Calculated properties

formula	symmetry	system	method	remark	result	measured
Ag5Al4	Immm, No. 71	-	PET-OMAD-S (machine-learned potential)	-	bulk modulus 104 GPa	-
YCuF6	R-3m, No. 166	-	r²SCAN	-	cell volume per atom 10.9 Å³/atom	-
KLaO2	P63/mmc, No. 194	10 GPa	DSH	-	calculated smallest valence-to-conduction band gap at the same k-point 6.617 eV	-
C16H12N2O8PtS4	P-1, No. 2	4 GPa	HISS+SOC	-	me* 1.02 m_e	-
Sc3HfCo4	Pmmm	-	BEEF-vdW	doubtful: it includes the strain energy of another functional's geometry	formation energy per atom -0.39 eV/atom	-
LaPdAuSn2	P4/nmm, No. 129	-	PBEsol	-	formation energy per atom -0.79 eV/atom	-
PdN2F14	I4/m, No. 87	+3% equibiaxial strain in (001)	r2SCAN+D3(BJ)	-	calculated band gap 2.73 eV	-
C16F8I2	P21/c, No. 14	8 GPa	HSE06+D3(BJ)	-	calculated band gap 2.58 eV	-
Mn2Li3Au3	Pmmm, No. 47	-	PBEsol	not the ground state	density ρ 9.960 g/cm^3; mean NN distance 2.673 angstrom; a-axis length 3.277 angstrom; cell length b 4.223 angstrom; lattice constant c 8.693 angstrom; mean bond length between the Li site and its 12 nearest neighbours 2.807 angstrom	-
rutile CuF2	P42/mnm, No. 136	-	LAK	not the ground state	net magnetic moment μ 0.00 μB per atom	-
CsRbI2O6	Pm, No. 6	-	DD-RSH-CAM	-	calculated band gap 5.90 eV	-
Sc4ZrSe	C2/c	-	r²SCAN	-	cell volume per atom 24.3 Å³/atom	-
Bi2Te3	P-3m1, No. 164	+2% equibiaxial strain in (0001)	mBEEF	-	calculated band gap 0.68 eV	unstrained Bi2Te3 (trigonal, R-3m): band gap 0.13 eV
C11H7N	P21, No. 4	+2.25% equibiaxial strain in (001)	r2SCAN+D4	-	hole effective mass (harmonic mean over directions) 3.040 m_e; E_strain 0.566 meV/atom; average in-plane stress (tensile positive) 0.361 GPa	-
C5H4I2OS2	C2/c, No. 15	-	HSE06+D3(BJ)	-	formation energy per atom -0.16 eV/atom	-
pentaerythritol (C5H12O4)	-	4 GPa	DSH	-	calculated smallest valence-to-conduction band gap at the same k-point 9.467 eV	-
Al4NbC5	I4/m	-	SevenNet-l3i5 (machine-learned potential)	-	formation energy per atom 0.33 eV/atom	-
Ti2FePt	P4/mmm, No. 123	-	r2SCAN+SOC	-	calculated band gap 0.00 eV	-
AuVTe2	R-3m, No. 166	15 GPa	r²SCAN	doubtful	⟨vF⟩ 2.929 10⁵ m/s	-
Cu3AlTe4	I-42m, No. 121	-	BEEF-vdW	doubtful: it includes the strain energy of another functional's geometry	formation energy per atom -0.18 eV/atom	-
HfMoN2	P-6m2, No. 187	-1.5% equibiaxial strain in (10-10)	PBEsol	-	cell volume per atom 10.6 Å³/atom	-
MnOs6Ga	P-6m2, No. 187	-	HSE06	-	cell volume per atom 13.4 Å³/atom	-
Cd5HgSTe5	Pmm2, No. 25	-	PBEsol	-	cell volume per atom 32.2 Å³/atom	-
CaIn2S4	I422, No. 97	-	G0W0+BSE	-	refractive index n at 589 nm with electron-hole interaction 2.514	-